Formula & Symmetry & Case & Method & Remark & Result \\
\hline
wurtz-stannite HgCu$_2$SiS$_4$ & - & Te incorporated on the Hg sublattice ($\mathrm{Te_{Hg}}$), substituted fraction x = 1/4 & MS-B86bl & - & theoretical energy of the lowest unoccupied state relative to the highest occupied state 0.027 eV \\
Mg3Zn4O7 & Imm2 & In substituting for Mg (site 2 of 2), 1 in 6 & MS-B86bl & doubtful: it includes the strain energy of another functional's geometry & ΔE$_{sub}$ 3.47 eV \\
GaNb$_2$C(11$\bar{2}$0) surface & R$\bar{3}$m & d$_{slab}$ = 7.8 Å & r2SCAN & - & average nearest-neighbor distance ⟨d$_{NN}$⟩ 2.285 Å; slab thickness between the outermost nuclei 6.277 Å; minimum distance between any two atoms 2.081 Å \\
Al$_3$Ni$_2$TaTiSi & Pmm2 & - & r2SCAN & doubtful: the cell and its end members may not have kept one structure & enthalpy of mixing ΔH$_{mix}$ from the Pmm2 end members TiTaNi$_2$Al$_4$ and TiTaNi$_2$Si$_4$ -10.07 meV atom⁻¹ \\
ZnPd$_3$Y$_2$Si$_4$ & P$\bar{4}$m2 & Ag incorporated on the Pd sublattice ($\mathrm{Ag_{Pd}}$) (4-fold site), substituted fraction x = 1/12 & PBEsol & - & electronic DOS in a window of about ±0.4 eV centered on the Fermi energy 0.323 states/eV per atom \\
CuHfSc(110) surface & I4mm & d$_{slab}$ = 4.4 Å & BLYP & - & electronic DOS in a window of about ±0.2 eV centered on the Fermi energy 1.057 states/eV per atom \\
Nb$_2$Te & P4/nmm & neutral Nb-on-Te antisite defect ($\mathrm{Nb_{Te}}$), calculated in a cell of 24 atoms & HSE06+D3(BJ) & - & electronic DOS in a window of about ±0.4 eV centered on the Fermi energy 0.488 states/eV per atom \\
ReWS$_4$ & Cm & 2D slab, N = 2 layers & r2SCAN & - & WF 4.38 eV \\
RhTeBr & P2$_1$/m & 2D slab, N = 2 layers & r2SCAN+D3(BJ) & doubtful & hole effective mass (harmonic mean over directions) 0.858 m0 \\
SnZn$_5$Sc$_6$ & - & (010)-oriented slab, ~7 Å slab cut parallel to {110} of the cubic parent structure, with Mg occupying the outermost Sc sites & r2SCAN & - & electronic DOS in a window of about ±0.2 eV centered on the Fermi energy 0.497 states/eV per atom \\
MoCsO$_3$ & P2$_1$/m & - & LDA & doubtful: it includes the strain energy of another functional's geometry & ΔE$_f$ -2.23 eV per atom \\
Ti3VC2N2 & P4/mmm & Nb substituting for V, 1 in 4 & PBEsol & - & ΔE$_{sub}$ -0.24 eV \\
Al$_3$CuNiRu & P3m1 & neutral missing Ru atom ($\mathrm{V_{Ru}}$), calculated in a cell of 36 atoms & PBEsol & - & electronic DOS in a window of about ±0.4 eV centered on the Fermi energy 0.413 states/eV per atom \\
Sn$_3$IrCa(100) surface & I4mm & d$_{slab}$ = 7.1 Å & r2SCAN & doubtful: the cells may differ in a second way, such as a distortion that only some of them made, so their differences needn't come from the stated change & slab thickness between the outermost nuclei 5.391 Å \\
Ga$_4$SrBaO$_8$ & Imm2 & Sn incorporated on the Ga sublattice ($\mathrm{Sn_{Ga}}$), substituted fraction x = 1/8 & PBEsol & - & cell spin magnetic moment 0.945 Bohr magnetons; largest local spin magnetic moment μ$_{spin}$ 0.138 Bohr magnetons \\
ScGdO$_3$ & Pnma & - & PBEsol & - & ΔE$_f$ -3.60 eV per atom \\
Pd$_3$Ru$_3$Ta$_2$ & Pmmm & Pt incorporated on the Pd sublattice ($\mathrm{Pt_{Pd}}$) (next to 2 Pd, 6 Ru and 4 Ta), substituted fraction x = 1/12 & r2SCAN & - & unit-cell edge length a 3.890 Å; b-axis length 4.000 Å; lattice parameter c 7.598 Å; mean dopant–neighbour distance over the 12 closest atoms 2.757 Å; per-atom volume change ΔV/V$_0$ 0.085 % \\
VTi$_3$CN$_3$ & R3m & B incorporated on the N sublattice ($\mathrm{B_{N}}$) (site 2 of 3), substituted fraction x = 1/12 & r2SCAN & - & unit-cell edge length a 2.990 Å; lattice parameter c 29.30 Å; mean dopant–neighbour distance over the 6 closest atoms 2.117 Å; per-atom volume change ΔV/V$_0$ 0.819 % \\
AlGaFe$_2$ & P4/mmm & neutral Al-on-Fe antisite defect ($\mathrm{Al_{Fe}}$), 32-atom simulation cell, with respect to the elemental phases & r2SCAN & doubtful: it includes the strain energy of another functional's geometry & ΔE$_f$ -0.83 eV \\
Y$_2$Se$_3$(001) surface & Fddd & d$_{slab}$ = 12.1 Å & LDA & - & E$_{vac}$ − E$_{CBM}$ 3.86 eV \\
Sn$_3$Pd$_2$RhYLa$_2$(010) surface & Amm2 & d$_{slab}$ = 13.1 Å & r2SCAN+SOC & doubtful: it includes the strain energy of another functional's geometry & surface energy per unit area 1.13 J/m² \\
Bi$_3$SbS$_2$Se$_2$Te$_2$ & Pm & - & HSE06+D3 & - & density 6.843 g/cm³; average nearest-neighbor distance ⟨d$_{NN}$⟩ 2.824 Å; unit-cell edge length a 7.166 Å; b-axis length 4.141 Å; lattice parameter c 10.24 Å; conventional unit-cell parameter β 101.7 deg \\
NiPtY(10$\bar{1}$0) surface & P$\bar{6}$2m & d$_{slab}$ = 5.9 Å & r2SCAN & - & electronic DOS in a window of about ±0.2 eV centered on the Fermi energy 0.870 states/eV per atom \\
CrSeI & P2$_1$/m & 2D slab, N = 2 layers & rVV10 & - & cleaving energy 0.34 J/m² \\
SnPd$_5$Y & P4/mmm & - & r2SCAN & - & ΔE$_f$ -0.72 eV per atom \\
Ag3Cd2BiO6 & C2/m & - & PBEsol & - & volume per atom 15.5 Å^3/atom \\
Si(100) surface & C2/m & slab thickness 12.0 Å, H-passivated & PBEsol & - & surface energy referenced to the bulk and molecular H$_2$ 0.094 J/m² \\
RuTl$_2$Cl$_2$Br$_4$ & C2/m & - & r2SCAN & - & largest local spin magnetic moment μ$_{spin}$ 1.415 Bohr magnetons \\
Cu$_5$Pd$_4$(010) surface & Immm & d$_{slab}$ = 8.0 Å & LDA & - & WF 5.04 eV \\
Cr$_2$V & I4/mmm & - & PET-OMat-S (machine-learned potential) & - & ΔE$_f$ -0.08 eV per atom \\
Pt$_3$Co(11$\bar{2}$0) surface & R$\bar{3}$m & d$_{slab}$ = 6.8 Å & HSE06 & - & net spin moment 0.85 Bohr magnetons per atom \\
In$_2$Cu$_2$Sb(100) surface & C2/m & d$_{slab}$ = 12.9 Å & HSE06 & doubtful: it includes the strain energy of another functional's geometry & surface energy per unit area 0.48 J/m² \\